Computed values

LAK ΔSCF on r2SCAN geometries run on amorphous Ga-Zn-O with Ga:Zn = 1:5, Zn atom (neighbours O at 1.90, 1.92, 1.92 and 2.03 Å; nearest metal Zn at 2.88 Å; 2.3 Å from the defect) at interstitial H (charge +1; as a hydroxyl; nearest metals Zn at 2.3 Å, Zn at 2.3 Å, Zn at 2.4 Å, Zn at 2.6 Å and Zn at 2.9 Å) (remark: not checked against measurements; a learned potential made the glass; without the cell's charged background, about 0.2 eV higher per unit of positive charge) finished: Zn 2p core-level shift (CLS) from the mean Zn binding energy in the pristine film = -0.28 eV